Simulation summary

bare α-Al2O3(0001), surface Al atom (bonded to 5 O; 1.4 Å below the adsorbate-free surface's top heavy atom) beside reacted Ta(NMe2)5 (split into C8H24N4Ta (on Al and O) and C2H6N (on Al)), coverage 0.73 per nm² by PBEsol ΔSCF on r2SCAN+rVV10 geometries (remark: its lab check passed, but had no case like this; other products may be lower) => Al 2p3/2 CLS relative to the substrate component -0.07 eV